Simulation summary

Lu2Ni2In (Cmmm, #65), with b the longer of the a and b axes by r²SCAN + Boltzmann transport (remark: this method missed its lab check) -> a-axis phonon-limited resistivity at 673 K 24.4 uOhm cm, ρb(673 K), phonon-limited 79.4 uOhm cm, phonon-limited electrical resistivity along c at 673 K 29.4 uOhm cm, direction-averaged phonon-limited resistivity at 673 K 34.3 uOhm cm
LuAlSi (Cmcm) by PBEsol + Boltzmann transport (remark: the same calculation in r2SCAN missed its lab check) -> a-axis phonon-limited resistivity at 673 K 27.9 uOhm cm, ρb(673 K), phonon-limited 64.5 uOhm cm, phonon-limited electrical resistivity along c at 673 K 35.4 uOhm cm, direction-averaged phonon-limited resistivity at 673 K 37.7 uOhm cm